First-principles data

At the LDA level, rock salt GaN with Be on 16.7% of the cation sites and Ti on 16.7% of the cation sites (stress-free, one quasi-random Ga32Be8Ti8N48 cell) (remark: the same calculation in r2SCAN+rVV10 missed its lab check) shows an energy relative to the wurtzite phase of 585.8 meV per formula unit.

According to LDA, (Li, V)-codoped AlN in the rocksalt structure (8.33% and 8.33% of cation sites, respectively) (unstressed, disorder represented by a single Al40Li4V4N48 quasirandom cell) (remark: the same calculation in r2SCAN+rVV10 missed its lab check; a structure has almost no gap, so the k-mesh may be too coarse) has an energy relative to the wurtzite phase of 2.3 meV per formula unit.

At the HSE06 on r2SCAN+rVV10 geometries level, layered hexagonal (held flat) ZnO with Na on 8.33% of the cation sites and Sc on 8.33% of the cation sites (stress-free, one quasi-random Zn40Na4Sc4O48 cell) (remark: not checked against measurements) shows an energy relative to the wurtzite phase of 70.8 meV per formula unit.

At the LDA level, Zn+Sn co-substituted AlN in the zinc blende structure (cation site fractions: Zn 4.17%, Sn 4.17%) (unstressed, disorder represented by a single Al44Zn2Sn2N48 quasirandom cell) (remark: not checked against measurements) shows an energy relative to the wurtzite phase of 47.3 meV per formula unit.

According to LDA, Cd-doped zinc-blende ZnS (25% of cations replaced) (unstressed, disorder represented by a single Zn36Cd12S48 quasirandom cell) (remark: not checked against measurements) has an energy relative to the wurtzite phase of -3.9 meV per formula unit.

According to r2SCAN, (Li, In)-codoped ZnO in the rocksalt structure (25% and 25% of cation sites, respectively) (unstressed, disorder represented by a single Zn24Li12In12O48 quasirandom cell) (remark: the same calculation in r2SCAN+rVV10 missed its lab check) has an energy relative to the wurtzite phase of -30.9 meV per formula unit.

According to r2SCAN, zinc blende ZnO with Li on 25% of the cation sites and Al on 25% of the cation sites (stress-free, one quasi-random Zn24Li12Al12O48 cell) (remark: not checked against measurements) has an energy relative to the wurtzite phase of 11.0 meV per formula unit.

According to r2SCAN, layered hexagonal AlN alloyed with In and La (12.5% and 12.5% of the cation sublattice, respectively), flat layers imposed (unstressed, disorder represented by a single Al36In6La6N48 quasirandom cell) (remark: not checked against measurements) has an energy relative to the wurtzite phase of 311.3 meV per formula unit.

At the PBEsol level, yttrium-doped bulk AlN in the graphite-like hexagonal phase (sheets held planar, 8.33% doping on a cation basis, dopants filling neighboring sheets one by one) (fully relaxed Al44Y4N48 supercell) (remark: not checked against measurements) shows an energy relative to the wurtzite phase of 183.4 meV per formula unit.

At the LDA level, (In, Gd)-codoped AlN in the rocksalt structure (16.7% and 16.7% of cation sites, respectively) (unstressed, disorder represented by a single Al32In8Gd8N48 quasirandom cell) (remark: the same calculation in r2SCAN+rVV10 missed its lab check) shows an energy relative to the wurtzite phase of 338.1 meV per formula unit.

At the r2SCAN level, layered hexagonal (held flat) AlN with Mg on 6.25% of the cation sites and W on 2.08% of the cation sites (stress-free, one quasi-random Al44Mg3WN48 cell) (remark: not checked against measurements) shows an energy relative to the wurtzite phase of 180.5 meV per formula unit.

According to r2SCAN+rVV10, zinc-blende Al0.67Sc0.33N co-doped with 2.08% Zn on the cation sublattice and 2.08% O on the anion sublattice (unstressed, disorder represented by a single Al31Sc16ZnN47O quasirandom cell) (remark: not checked against measurements) has an energy relative to the wurtzite phase of 104.0 meV per formula unit.